compound	case	functional	remark	result
non-crystalline SiO2 with 4.1 surface OH groups per square nanometer	(benzene)(1,3-cyclohexadiene)ruthenium adsorbed on a full inhibitor layer of bis(dimethylamino)dimethylsilane (bound by SiMe2(NMe2)2 + H* → SiC4H12N* + C2H7N; 2.1 per nm²), supercell area of 1.45 nm²	rev-vdW-DF2//r2SCAN+rVV10	not checked against measurements; one patch of a glass that a learned potential made; the slab has a lower form	molecular adsorption energy (negative if bound) -0.69 eV
amorphous InGaZnO4	O atom (bonded to 2 In, 1 Ga and 1 Zn; 3.30 Å from the defect) at an O vacancy (charge +2; the missing O was bonded to 2 Ga and 1 Zn; nearest metals Ga at 2.3 Å, Zn at 2.4 Å, Ga at 2.4 Å, Ga at 3.1 Å and In at 3.5 Å)	r²SCAN	such values missed their lab check; a learned potential made the glass; the sign means little, as η is near 1	¹⁷O quadrupole coupling constant (C_Q) 1.73 MHz; quadrupolar asymmetry 0.97
Ru(0001) with 1 ML of H in fcc sites	C atom (in C2H7N, which has no bond to the surface; bonded to 3 H and N; one of 2 alike) of reacted Sn(NMe2)4 (split into C6H18N3Sn (on Ru) and C2H7N (with H from the slab, with no bond to the surface)), 0.99 nm⁻² coverage	r2SCAN ΔSCF on r2SCAN+rVV10 geometries	not checked against measurements; other products may be lower; a charge-transfer final state, so the main line may lie higher	vacuum-referenced C 1s binding-energy shift (using the adsorbate-free surface work function) relative to C bonded to 3 H and N in gaseous Sn(NMe2)4 -0.59 eV; final-state (screening) part of the C 1s shift (relative to C bonded to 3 H and N in gaseous Sn(NMe2)4, after adding the adsorbate-free surface's work function) -1.55 eV
freestanding HfO2 membrane with (001) faces and 6 cation layers, derived from the polar oIII polymorph (Pca2_1)	26 Å² surface cell, each face with 1 O replaced at 2 Cl per O, polar along [001], faces identified by polarization as cut	r2SCAN+rVV10	not checked against measurements; the film left that phase as it relaxed, and what it became depends on the search	deviation of the cation interplanar spacing d_1,2 from its bulk value (planes indexed from the surface with positive polarization charge) -5.4 %; deviation of the cation interplanar spacing d_2,3 from its bulk value (planes indexed from the surface with positive polarization charge) 11.8 %; deviation of the cation interplanar spacing d_3,4 from its bulk value (planes indexed from the surface with positive polarization charge) -8.7 %; deviation of the cation interplanar spacing d_4,5 from its bulk value (planes indexed from the surface with positive polarization charge) 11.8 %; deviation of the cation interplanar spacing d_5,6 from its bulk value (planes indexed from the surface with positive polarization charge) -5.7 %
Σ39 (111) twist grain boundary in diamond-cubic Si	-	r²SCAN	not checked against measurements	work of separation W_sep to relaxed, clean crystal surfaces 2.50 J m-2; work of separation of the perfect crystal along the grain boundary planes 3.12 J m-2